TiRuP (P-62m)
functional: DFT (r2SCAN)
mean onsite force constant of the titanium atoms: 127 N/m
mean onsite force constant of the ruthenium atoms: 216 N/m
mean onsite force constant of the phosphorus atoms: 214 N/m

Cs3PuO4(OH)2·3H2O (C2/c, #15)
functional: DFT (r2SCAN)
mean onsite force constant of the cesium atoms: 37 N/m
mean onsite force constant of the plutonium atoms: 899 N/m
mean onsite force constant of the oxygen atoms: 324 N/m
mean onsite force constant of the hydrogen atoms: 250 N/m

ScGdS3 (Pnma, #62)
functional: DFT (r2SCAN)
mean onsite force constant of the gadolinium atoms: 111 N/m
mean onsite force constant of the scandium atoms: 144 N/m
mean onsite force constant of the sulfur atoms: 112 N/m

MnBO3 (C2/c, #15)
functional: r²SCAN+U
mean onsite force constant of the manganese atoms: 300 N/m
mean onsite force constant of the boron atoms: 594 N/m
mean onsite force constant of the oxygen atoms: 334 N/m

VSrBaS4 (P2_1/m, #11)
functional: r²SCAN+rVV10
mean onsite force constant of the barium atoms: 58 N/m
mean onsite force constant of the strontium atoms: 66 N/m
mean onsite force constant of the vanadium atoms: 314 N/m
mean onsite force constant of the sulfur atoms: 107 N/m

Cu4HfTe4 (I-42m)
functional: r²SCAN+rVV10
mean onsite force constant of the copper atoms: 65 N/m
mean onsite force constant of the hafnium atoms: 227 N/m
mean onsite force constant of the tellurium atoms: 138 N/m

MgNa4Ge2Se6 (C2, #5)
functional: DFT (r2SCAN)
mean onsite force constant of the sodium atoms: 27 N/m
mean onsite force constant of the magnesium atoms: 51 N/m
mean onsite force constant of the germanium atoms: 228 N/m
mean onsite force constant of the selenium atoms: 95 N/m

MnBiSe2Br (Pnma, #62)
functional: r²SCAN+rVV10
mean onsite force constant of the bismuth atoms: 100 N/m
mean onsite force constant of the manganese atoms: 63 N/m
mean onsite force constant of the selenium atoms: 99 N/m
mean onsite force constant of the bromine atoms: 49 N/m

TiAg3F7 (R3m, #160)
functional: DFT (r2SCAN)
mean onsite force constant of the silver atoms: 64 N/m
mean onsite force constant of the titanium atoms: 420 N/m
mean onsite force constant of the fluorine atoms: 110 N/m

Ti4La2O11 (C2/c, #15)
functional: DFT (r2SCAN)
mean onsite force constant of the lanthanum atoms: 178 N/m
mean onsite force constant of the titanium atoms: 384 N/m
mean onsite force constant of the oxygen atoms: 203 N/m

magnesium hexafluoroantimonate (C2, #5)
functional: r²SCAN+rVV10
mean onsite force constant of the magnesium atoms: 169 N/m
mean onsite force constant of the antimony atoms: 802 N/m
mean onsite force constant of the fluorine atoms: 171 N/m

gallium metaphosphate (P2_1/c, #14)
functional: DFT (r2SCAN)
mean onsite force constant of the gallium atoms: 295 N/m
mean onsite force constant of the phosphorus atoms: 1056 N/m
mean onsite force constant of the oxygen atoms: 411 N/m

Sn2Zn2As3P (C2, #5)
functional: r²SCAN+rVV10
mean onsite force constant of the zinc atoms: 105 N/m
mean onsite force constant of the tin atoms: 176 N/m
mean onsite force constant of the arsenic atoms: 160 N/m
mean onsite force constant of the phosphorus atoms: 168 N/m

Cu3AgO4 (P4_2/m, #84)
functional: DFT (r2SCAN)
mean onsite force constant of the silver atoms: 96 N/m
mean onsite force constant of the copper atoms: 272 N/m
mean onsite force constant of the oxygen atoms: 187 N/m

Fe3BO3F3 (P6_3/m, #176)
functional: r²SCAN+U
mean onsite force constant of the iron atoms: 177 N/m
mean onsite force constant of the boron atoms: 592 N/m
mean onsite force constant of the oxygen atoms: 304 N/m
mean onsite force constant of the fluorine atoms: 112 N/m

ULi4O5 (I4/m, #87)
functional: DFT (r2SCAN)
mean onsite force constant of the lithium atoms: 51 N/m
mean onsite force constant of the uranium atoms: 713 N/m
mean onsite force constant of the oxygen atoms: 163 N/m

Pd3Si (Pnma)
functional: DFT (r2SCAN)
mean onsite force constant of the palladium atoms: 135 N/m
mean onsite force constant of the silicon atoms: 171 N/m

MnNaRb2O4 (P2_1/m, #11)
functional: r²SCAN+U
mean onsite force constant of the rubidium atoms: 39 N/m
mean onsite force constant of the sodium atoms: 68 N/m
mean onsite force constant of the manganese atoms: 682 N/m
mean onsite force constant of the oxygen atoms: 205 N/m

AlBaSi5O2N7 (P1, #1)
functional: DFT (r2SCAN)
mean onsite force constant of the barium atoms: 54 N/m
mean onsite force constant of the aluminum atoms: 404 N/m
mean onsite force constant of the silicon atoms: 615 N/m
mean onsite force constant of the oxygen atoms: 347 N/m
mean onsite force constant of the nitrogen atoms: 433 N/m

GeSi2As3 (C2/m)
functional: r²SCAN+rVV10
mean onsite force constant of the germanium atoms: 193 N/m
mean onsite force constant of the silicon atoms: 219 N/m
mean onsite force constant of the arsenic atoms: 161 N/m

MnCoTeO6 (P4_2nm, #102)
functional: r²SCAN+U
mean onsite force constant of the cobalt atoms: 230 N/m
mean onsite force constant of the manganese atoms: 397 N/m
mean onsite force constant of the tellurium atoms: 622 N/m
mean onsite force constant of the oxygen atoms: 232 N/m

Zr2SbP (P6_3/mmc, #194)
functional: DFT (r2SCAN)
mean onsite force constant of the zirconium atoms: 168 N/m
mean onsite force constant of the antimony atoms: 146 N/m
mean onsite force constant of the phosphorus atoms: 213 N/m

SnHgCu2Se4 (Pmn2_1, #31)
functional: r²SCAN+rVV10
mean onsite force constant of the copper atoms: 65 N/m
mean onsite force constant of the mercury atoms: 65 N/m
mean onsite force constant of the tin atoms: 172 N/m
mean onsite force constant of the selenium atoms: 124 N/m

Sn7Ir3 (Im-3m, #229)
functional: DFT (r2SCAN)
mean onsite force constant of the iridium atoms: 180 N/m
mean onsite force constant of the tin atoms: 138 N/m